DFT results

formula  symmetry  system  method  remark  ionization energy [eV]
CsRbBr2F2  I4mm  (110)-oriented surface, film 11.8 angstroms in thickness  PBEsol  -  5.66
PbSnSTe  P2_1/m  (110)-oriented surface, film 11.0 angstroms in thickness  TM  -  4.44
LuAgTe2  P-42_1m  (001)-oriented surface, film 9.2 angstroms in thickness  HSE06  -  5.82
Ba2SeTe  Pmmn  (100)-oriented surface, film 11.9 angstroms in thickness  TASK  -  3.89
In2TeS  -  neutral Te vacancy in a sheet, 36-atom cell  TASK  doubtful  5.99
Y3Sc2AlN6  C2/m  (010)-oriented surface, film 14.7 angstroms in thickness  HISS  -  3.41
SnP2O6F2  P-3  freestanding sheet, 1-layer-thick film  HSE06+D3  -  9.93
SnZnS2  P63mc  sheet, 1 layer  rVV10  doubtful  4.16
CaWO4  I41/a  (101) surface, 4.7 Å film  PBEsol  -  7.33
Li4BaBi2  R-3m  (10-10)-oriented surface, film 7.0 angstroms in thickness  HSE06  doubtful: the cells may differ in a second way, such as a distortion that only some of them made, so their differences needn't come from the stated change  3.08
cesium dibromoiodide  R-3m  (11-20)-oriented surface, film 12.8 angstroms in thickness  HSE06  -  6.66
magnesium zirconate  R-3  (11-20)-oriented surface, film 5.3 angstroms in thickness  OFR2  -  6.63